r2SCAN predicts that Ag5Au4Ge [P4/mmm] has a ΔHf of 0.00 eV atom⁻¹. r2SCAN+rVV10 predicts that orthorhombic C9H14Cl3HgN [Ama2, No. 40] has a ΔHf of -0.22 eV atom⁻¹. r2SCAN predicts that cubic CoNaK2H6 [Fm-3m, No. 225] has a ΔHf of -0.30 eV atom⁻¹. r2SCAN predicts that triclinic Mn9NbTa2 [P1, No. 1] has a ΔHf of -0.01 eV atom⁻¹. r2SCAN+rVV10 predicts that monoclinic C17H14ClN3O4 [C2/c, No. 15] has a ΔHf of -0.04 eV atom⁻¹. r2SCAN+rVV10 gives orthorhombic InYbTlTe3 [Cmcm, No. 63] a ΔHf of -0.88 eV atom⁻¹. r2SCAN+rVV10 predicts that trigonal TaHSe [P-3m1, No. 164] has a ΔHf of -0.61 eV atom⁻¹. r2SCAN gives rhombohedral Zn16CoLa2 [R3m, No. 160] a ΔHf of -0.26 eV atom⁻¹. r2SCAN gives cubic Rh2TiMg [Fm-3m, No. 225] a ΔHf of -0.83 eV atom⁻¹. r2SCAN+rVV10 predicts that tetragonal MgCu2Br4 [I-42m, No. 121] has a ΔHf of -0.86 eV atom⁻¹. r2SCAN predicts that Ru2FeGa [P4/mmm] has a ΔHf of -0.18 eV atom⁻¹. r2SCAN gives tetragonal SnAg2BaGe [P4/nmm, No. 129] a ΔHf of -0.35 eV atom⁻¹. r2SCAN+rVV10 predicts that monoclinic AgTeCl6 [C2/m, No. 12] has a ΔHf of -0.66 eV atom⁻¹. r2SCAN gives Ca3PtGa3 [C2/m] a ΔHf of -0.72 eV atom⁻¹. r2SCAN gives tetragonal Al3CuNd [I4mm, No. 107] a ΔHf of -0.52 eV atom⁻¹. r2SCAN gives hexagonal SnSc4N2S [P-6m2, No. 187] a ΔHf of -1.76 eV atom⁻¹.